When In5GaAs2P4 in P1 is calculated with r2SCAN meta-GGA (remark: doubtful: it includes the strain energy of another functional's geometry), the ΔE_mix vs. Cmc21 Ga3AsP2 and Cmc21 In3AsP2 is 6.573 meV per atom.